Task: estimate the r²SCAN+U result for Ca6Co5O15 (space group C2).
Answer: magnetisation 0.040 T

Q: What does hybrid DFT (HSE06) give for Ti₂SbTe₂ (space group #166)?
A: The theoretical band gap is 0.00 eV.